First-principles data

## amorphous Si3N4, N vacancy, mean over sites, Fermi level at the valence band's top, against N2 molecules
HSE06 results
remark: this method failed its lab check in oxides; a learned potential made the glass; a lower structure may be missing; the carrier often lies away from the defect
E_f (q = +2): 0.52 eV